| compound | space group | system | experiment | functional | remark | valence band maximum below the vacuum level [eV] |
|---|---|---|---|---|---|---|
| ordered In$_{0.75}$Ga$_{0.25}$As (11$\bar{2}$0) surface | P3m1 | film thickness 8.4 Å | - | HSE06 | - | 5.52 |
| LiC$_2$HO$_2$ (110) surface | P$\bar{1}$ | film thickness 8.9 Å | - | HSE06 | - | 7.75 |
| SrHN | I4mm | (110) surface, 13.2 Å film | - | HISS | - | 3.20 |
| monoclinic aluminum niobate (001) surface | C2/m | film thickness 18.5 Å | - | PBEsol | - | 6.92 |
| ordered Sc$_{0.5}$In$_{0.25}$Al$_{0.25}$N (110) surface | P4/mmm | film thickness 8.9 Å | - | HSE06 | - | 4.39 |
| Na$_2$HfI$_6$ | R$\bar{3}$ | 2D form, thickness of 3 layers | - | LDA | - | 6.63 |
| Pb$_3$Zn$_2$S$_2$Te$_3$ (010) surface | Cm | film thickness 6.1 Å | - | HSE06 | - | 5.30 |
| NaCl-type gallium nitride (110) surface | - | film thickness 13.4 Å | GaN (P63mc): ionisation energy = 7.5 eV (p-type; sum of electron affinity and band gap) | PBEsol | - | 4.75 |
| Al$_2$SiTe (110) surface | I$\bar{4}$2d | film thickness 14.7 Å | - | PBEsol | - | 4.93 |
| GdSeO$_3$Cl (010) surface | Pnma | film thickness 7.0 Å | - | HISS | - | 8.72 |
| Li3Tl2Br5 | C2/m | (010) surface, 8.3 Å film | - | HISS | - | 7.24 |
| CsRbTe3 | Cmc21 | (110) surface, 6.8 Å film | - | LDA | - | 4.07 |
| Al$_5$NAs$_4$ (010) surface | Cm | film thickness 7.7 Å | - | PBEsol | - | 5.37 |
| ScBi$_2$SbTe$_6$ | Pm | 2D form, thickness of 2 layers | - | MGGAC | doubtful | 5.71 |
| PtS$_2$Cl$_2$ | C2/m | 2D form, thickness of 2 layers | - | HISS | - | 7.84 |
| BaSr$_5$O$_6$ (010) surface | C2/m | film thickness 16.5 Å | - | PBEsol | - | 3.13 |